Simulation summary

Within r²SCAN, B(N) (site 2 of 2) in β-ditantalum nitride (1 of 9 replaced) is found to have an energy of substitution of 1.30 eV.
Within HSE06, Sn substituting for In (site 3 of 5) in In5N3P2 in Cm (1 in 15) is found to have an energy of substitution of 0.37 eV.
Within MS-B86bl, Hf(Sc) (12-fold site) in Sc4O in Pm-3m, #221 (1 of 32 replaced) (remark: doubtful: it includes the strain energy of another functional's geometry) is found to have an energy of substitution of -0.07 eV.
Within PBEsol, Co(Pd) in Heusler SnPd2Ti (1 of 16 replaced) is found to have an energy of substitution of 0.63 eV.
P(Ge) in GeSi12C in R3m, #160 (1 of 4 replaced) was studied in PET-MAD-S 1.6 (machine-learned potential), where its energy of substitution equals -0.17 eV.
Ba(La) in Pt2LaB in P3212, #153 (1 of 9 replaced) was studied in r²SCAN, where its energy of substitution equals 1.43 eV.
Within PET-OMat-S (machine-learned potential), Pb(Al) in purple plague (AuAl2) in Fm-3m, #225 (1 of 16 replaced) is found to have an energy of substitution of 1.47 eV.
Within r²SCAN, Cu(Co) (site 2 of 3) in Co3FeY2Si4 in P-4m2, #115 (1 of 12 replaced) is found to have an energy of substitution of 0.82 eV.
Ge(Al) (next to 4 As) in Al2Ga5P3As4 in P1, #1 (1 of 4 replaced) was studied in SevenNet-0 (machine-learned potential), where its energy of substitution equals 1.01 eV.
Si(Ge) in GaGeSb in P-3m1, #164 (1 of 8 replaced) was studied in LDA (remark: doubtful: it includes the strain energy of another functional's geometry), where its energy of substitution equals 0.19 eV.
Within HSE06, Br(F) (site 2 of 2) in ZnSr2Te2F2 in P-4m2, #115 (1 of 8 replaced) (remark: doubtful: it includes the strain energy of another functional's geometry) is found to have an energy of substitution of 3.96 eV.
Within MS1, Re(W) in Al2WTi3 in P4/mmm, #123 (1 of 4 replaced) (remark: doubtful: it includes the strain energy of another functional's geometry) is found to have an energy of substitution of -0.76 eV.
Within LDA, S(F) (4-fold site) in Tl5F3Br2 in C2/m, #12 (1 of 9 replaced) (remark: doubtful: it includes the strain energy of another functional's geometry) is found to have an energy of substitution of 3.52 eV.
In(Sn) in SnGa2MgN4 in I-42m, #121 (1 of 4 replaced) was studied in PBEsol, where its energy of substitution equals 1.69 eV.
Within r2SCAN+D3(BJ)-ATM, Mo(Ca) in calcium orthostannate (Ca2SnO4) in Pbam, #55 (1 of 8 replaced) is found to have an energy of substitution of 6.38 eV.
N substituting for O in CaWO4 in I41/amd (1 in 24) was studied in r2SCAN+rVV10 (remark: doubtful: it includes the strain energy of another functional's geometry), where its energy of substitution equals 5.26 eV.
Ga(Mo) in A15 IrMo3 (1 of 24 replaced) was studied in PBEsol, where its energy of substitution equals -0.03 eV.
Y(Yb) in PbPdYb in P-62m, #189 (1 of 9 replaced) was studied in HSE06 (remark: doubtful: it includes the strain energy of another functional's geometry), where its energy of substitution equals -0.65 eV.
Within r²SCAN, Cu substituting for Ru in Ta6VRu in I4/mmm (1 in 4) is found to have an energy of substitution of 2.07 eV.
Pb(Al) (site 1 of 2) in D022 tantalum trialuminide (1 of 27 replaced) was studied in optB88-vdW (remark: doubtful: it includes the strain energy of another functional's geometry), where its energy of substitution equals 2.81 eV.
Zn(Cu) (site 3 of 3) in Cu9LaSr2 in C2/m, #12 (1 of 27 replaced) was studied in HSE06 (remark: doubtful: it includes the strain energy of another functional's geometry), where its energy of substitution equals -0.33 eV.
Within LDA, Se substituting for S in SnS in P21/m (1 in 16) (remark: doubtful: it includes the strain energy of another functional's geometry) is found to have an energy of substitution of 0.36 eV.
Within HSE06, Zr(Hf) in V2Hf2C3 in C2/m, #12 (1 of 10 replaced) is found to have an energy of substitution of 0.02 eV.
Au(Cd) in SnCdNaKS4 in I-4, #82 (1 of 4 replaced) was studied in PBEsol, where its energy of substitution equals 1.64 eV.
Within HSE06, Al(Fe) in FeLa2BaS5 in I4/mcm, #140 (1 of 4 replaced) is found to have an energy of substitution of -0.51 eV.
Within MACE-MPA-0 (machine-learned potential), In(Sn) in SnLa4Sb2 in I-42d, #122 (1 of 4 replaced) is found to have an energy of substitution of 0.91 eV.
P(Te) in ordered AgInSe1.5Te0.5 in C2, #5 (1 of 4 replaced) was studied in r²SCAN, where its energy of substitution equals 1.26 eV.
B substituting for C (next to 3 Mo and 1 Ta) in TaMoSiC3 in P3m1 (1 in 12) was studied in HSE06, where its energy of substitution equals 0.40 eV.
Within PET-OMat-S (machine-learned potential), Bi(Te) in a sheet of Pt3TeSe5 (1 of 4 replaced) is found to have an energy of substitution of 0.62 eV.
Se(S) in ordered Mg0.25Hg0.25Zn0.5S in I-42m, #121 (1 of 16 replaced) was studied in r2SCAN+D3(BJ), where its energy of substitution equals 0.40 eV.
Sb(P) in WPO5 in C2/c, #15 (1 of 4 replaced) was studied in r²SCAN, where its energy of substitution equals 2.96 eV.
Within HSE06, Al(Sn) in SnIn6 in R-3, #148 (1 of 5 replaced) (remark: doubtful: it includes the strain energy of another functional's geometry) is found to have an energy of substitution of 0.27 eV.